Simulation summary

1. MnCs2SiSe4 (#70): r²SCAN+rVV10 convex hull distance ΔE_hull 14 meV per atom, E_coh per atom 3.70 eV/atom, crystallographic density Dx 4.14 g/cm3